Simulation summary

Li<sub>2</sub>SrSiO<sub>4</sub> [P3<sub>1</sub>21]
functional: r2SCAN meta-GGA
vibrational free energy at 50 K: 80 meV atom⁻¹
vibrational free energy at 100 K: 79 meV atom⁻¹
vibrational free energy at 200 K: 73 meV atom⁻¹
vibrational free energy at 298 K: 60 meV atom⁻¹
vibrational free energy at 600 K: -14 meV atom⁻¹
vibrational free energy at 1000 K: -164 meV atom⁻¹